rhombohedral CuMg (R3̄m, No. 166) | r2SCAN | width of the energy range where the principal components of Re ε differ in sign 0.00 eV | interband ε2 averaged over 800–2500 nm 23
triclinic Al₂Cs₄S₅ (P1̄, No. 2) | r²SCAN+rVV10 | density-of-states mass of conduction electrons 0.65 m0 | effective density of states for electrons at T = 300 K 1.3e+19 cm^-3 | energy separation between the two lowest conduction bands 0.18 eV | valence-band hole effective mass 7.6 m0 | density-of-states mass md* for holes 6.8 m0 | hole effective density of states (Nv) at 300 K 4.4e+20 cm^-3
orthorhombic In₃Pd₂Sc (Pmc2₁, No. 26) | r2SCAN | In 5p electron count per atom (filled states) 2.1 | band center ε_5p − EF of occupied In states -3.34 eV
CaMgSb2 (Pnma) | r²SCAN+rVV10 (remark: metallic, and in good metals electrons carry most of the heat) | K/G 1.36 | longitudinal wave velocity 4.11 km s⁻¹ | vt 2.50 km s⁻¹ | mean sound velocity vm 2.76 km s⁻¹ | T_Debye 272 K | minimum lattice contribution to the thermal conductivity 0.56 W m-1 K-1
orthorhombic Np₂AcF₁₁ (Ibam, No. 72) | r²SCAN+U | Vzz(Ac) 17.2 ×10²¹ V/m² | Ac quadrupolar asymmetry parameter ηQ 0.39
orthorhombic Zn₄IrNi₃ (Pmmm, No. 47) | r2SCAN | perceptual lightness L* 81 | colour parameter a* -3 | colour coordinate b* 10 | CIELAB chroma C* 10
orthorhombic Pb₂Y (Cmcm, No. 63) | r2SCAN | elastic modulus c11 95.1 GPa | elastic modulus c12 33.5 GPa | elastic modulus c13 53.3 GPa | elastic modulus c22 80.3 GPa | elastic modulus c23 34.2 GPa | elastic modulus c33 98.5 GPa
MgTe3O8 (C2/c) | r2SCAN | Vzz(Mg) -0.74 ×10²¹ V/m² | Mg quadrupolar asymmetry parameter ηQ 0.95 | abs(CQ) for Mg 3.56 MHz | highest-frequency Mg NQR line 0.948 MHz
monoclinic YCI (C2/m, No. 12) | r²SCAN+rVV10 | Vzz(Y) -6.66 ×10²¹ V/m² | Y quadrupolar asymmetry parameter ηQ 0.25 | Vzz(C) -4.98 ×10²¹ V/m² | C quadrupolar asymmetry parameter ηQ 0.16 | Vzz(I) 8.25 ×10²¹ V/m² | I quadrupolar asymmetry parameter ηQ 0.30
tetragonal Sc₄Y₅ (I4/mmm, No. 139) | r2SCAN | bulk resistivity times mean free path along the axis where the product is largest 31.8 ×10⁻¹⁶ Ω m² | transport spin polarization 3 %
orthorhombic Fe₂LaSiC (Cmcm, No. 63) | r2SCAN | density of states at the Fermi level 0.39 per eV per atom
La2Ni2Sn (P4/mbm) | r2SCAN | minimum Ni–Ni interatomic distance 2.50 angstrom | shortest La–Ni distance 2.93 angstrom | shortest Ni–Sn distance 3.03 angstrom